## hexagonal NbN(10$\bar{1}$0)/monoclinic Ag$_{2}$SiS$_{3}$(001)
r²SCAN+rVV10 results
minimum atom–atom distance between film and substrate: 2.29 Å
dipole-induced potential shift at the interface: -0.0824 eV

## cubic Ir$_{3}$Ge$_{7}$(110)/orthorhombic BaSiO$_{3}$(001)
r²SCAN+rVV10 results
minimum atom–atom distance between film and substrate: 1.94 Å
dipole-induced potential shift at the interface: 2.01 eV